Calculated properties

r2SCAN+rVV10 predicts that ZrSn2S6 (zirconium tin sulfide) in C2/m has a volume of 23 Å³/atom.
r²SCAN predicts that CsBi3O5 (cesium bismuth oxide) in R3m has an electronic permittivity of 3.09, a lowest optical vibration at Γ of -162 cm⁻¹ and a highest vibration at Γ, with the longitudinal shift of 579 cm⁻¹.
r2SCAN+rVV10 gives NaLiZnBr4 (sodium lithium zinc bromide) in I-4 a volume of 27 Å³/atom.
r²SCAN predicts that Nb6GaPb in Pm-3 has an energy of formation of -0.1 eV/atom.
r2SCAN, for one domain at 0 K predicts that NaNbO3 (sodium niobium oxide) in R3c has a size of the longitudinal piezoelectric coefficient d along c of 15.7 pC/N.
r²SCAN gives HO3RbTe in P-1 a calculated band gap of 3.7 eV.
r²SCAN predicts that rock-salt VC in Fm-3m has a density of 5.87 g/cm³, an energy above competing phases of 72 meV/atom, a cohesive energy of 6.68 eV/atom and a states at Fermi level of 0.54 per eV per atom. Experimentally, it has a density of 5.77 g/cm³ (face-centred cubic) and a cohesive energy of 6.9 eV per atom (cubic, atomization energy from thermochemical data at 298 K).
G0W0 from r2SCAN (with r2SCAN's spin-orbit coupling added) gives F3PSn3 in R3c a calculated least direct gap by G0W0 with spin-orbit coupling of 2.30 eV and a calculated excess of the least direct gap over the band gap by G0W0 with spin-orbit coupling of 0.29 eV.